CaC2-type barium peroxide; r2SCANh (remark: of the electrons alone, at long wavelengths); refractive index 1.80; birefringence 0.0716 [measured: refractive index = 1.775 (at 589 nm, middle principal value)]
lead hafnate (PbHfO3) (Pbam); DFT (LDA) (remark: of the electrons alone, at long wavelengths); refractive index 2.49; birefringence 0.0478
rhombohedral potassium iodate; DFT (r2SCAN) (remark: of the electrons alone, at long wavelengths); refractive index 1.85; birefringence 0.137 [measured: KIO3 (triclinic, P1): refractive index = 1.828 (single crystal, at 500 nm, middle principal value)]
BaGa2Ge2O8 (P21/c); revPBE (remark: of the electrons alone, at long wavelengths); refractive index 1.74; birefringence 0.0289
phenacite (beryllium silicate); HSEsol (remark: of the electrons alone, at long wavelengths); refractive index 1.65; birefringence 0.0151 [measured: refractive index = 1.654 (phenacite, at 589 nm, single listed index), size of the birefringence = 0.016 (phenakite, single crystal, at 589 nm)]
orthorhombic cesium lead bromide; DFT (r2SCAN) (remark: of the electrons alone, at long wavelengths); refractive index 2.00; birefringence 0.0373
chalcopyrite silver indium telluride, on the r2SCAN+rVV10 structure; r2SCAN+rVV10 with independent particles and r2SCAN+rVV10's gap (remark: at long wavelengths); refractive index 3.19; birefringence 0.00114 [measured: refractive index = 3.4 (chalcopyrite)]
beta-GaS (P63/mmc), on the r2SCAN+rVV10 structure; r2SCAN+rVV10 with independent particles and HSE06's gap, at 589 nm; refractive index 2.62; birefringence 0.0238 [measured: refractive index = 2.715 (at 633 nm)]
BaMgF4 (Cmc21); B3LYP (remark: of the electrons alone, at long wavelengths); refractive index 1.46; birefringence 0.0291 [measured: refractive index = 1.4674 (single crystal, greatest principal value)]
rhombohedral boron carbide; HSEsol (remark: of the electrons alone, at long wavelengths); refractive index 2.70; birefringence 0.250 [measured: refractive index = 3.231 (trigonal, at 589 nm)]
thortveitite-type manganese pyrophosphate, on the r2SCAN+D3 structure; hybrid DFT (HSE06) (remark: on the structure from r²SCAN+D3, of the electrons alone, at long wavelengths); refractive index 1.71; birefringence 0.0268 [measured: refractive index = 1.695 (at 589 nm)]
rock-salt calcium sulfide (Fm-3m), on the r2SCAN structure; r2SCAN with independent particles and HSE06's gap, at long wavelengths; refractive index 2.12; birefringence 0.000